Calculated properties

| compound | symmetry | case | theory | remark | result |
|---|---|---|---|---|---|
| cubic Al3Zr | Pm-3m, cubic | antisite disorder, LRO parameter 0.74, ordered = 1, random = 0, no phonons, orientation-averaged | r2SCAN + Kubo-Greenwood on PBEsol geometries | not checked against measurements | residual resistivity 107 μΩ cm |
| hexagonal Ti | P63/mmc, hexagonal | randomly placed interstitial B atoms, c = 12.0/100 per lattice site, no phonons, direction-averaged | PBEsol + Kubo-Greenwood | not checked against measurements; the lattice partly rebuilt itself on relaxing; a cell changed shape, which a film might not allow | residual resistivity 165 μΩ cm; residual resistivity per defect concentration 14 μΩ cm per % of sites |
| cubic NiAl | Pm-3m, cubic | randomly placed interstitial H atoms, c = 2.8/100 per lattice site, no phonons, direction-averaged | r2SCAN + Kubo-Greenwood on PBEsol geometries | not checked against measurements | residual resistivity 4.4 μΩ cm; residual resistivity per defect concentration 1.6 μΩ cm per % of sites |
| orthorhombic RhSi | Pnma, orthorhombic | randomly placed Rh atoms on Si sites, concentration 12% on the silicon sublattice, 6.0 per 100 sites overall, frozen ions, orientationally averaged | PBEsol + Kubo-Greenwood | not checked against measurements; the host has few or slow carriers, so it may be off severalfold; many defects may have changed form on relaxing; a cell changed shape, which a film might not allow | residual resistivity 244 μΩ cm; residual resistivity per defect concentration 41 μΩ cm per % of sites |
| cubic Mo | Im-3m, cubic | randomly placed interstitial O atoms, c = 3.0/100 per lattice site, no phonons, direction-averaged | LDA + Kubo-Greenwood on PBEsol geometries | not checked against measurements | residual resistivity 21.5 μΩ cm; residual resistivity per defect concentration 7.2 μΩ cm per % of sites |
| amorphous W80O20 | - | melt-quenched, atoms at rest | r2SCAN + Kubo-Greenwood on PBEsol geometries | this method missed its lab check on glasses; a learned potential made the glass | residual resistivity 176 μΩ cm |
| orthorhombic IrSi | Pnma, orthorhombic | randomly placed Si atoms on Ir sites, concentration 6% on the iridium sublattice, 3.0 per 100 sites overall, frozen ions, orientationally averaged | PBEsol + Kubo-Greenwood | not checked against measurements; part may come from the host's own distortion; a cell changed shape, which a film might not allow | residual resistivity 137 μΩ cm; residual resistivity per defect concentration 46 μΩ cm per % of sites |
| cubic PdAl | P213, cubic | randomly placed Pd atoms on Al sites, concentration 12% on the aluminum sublattice, 6.2 per 100 sites overall, frozen ions, orientationally averaged | PBEsol + Kubo-Greenwood | not checked against measurements | residual resistivity 55.3 μΩ cm; residual resistivity per defect concentration 8.8 μΩ cm per % of sites |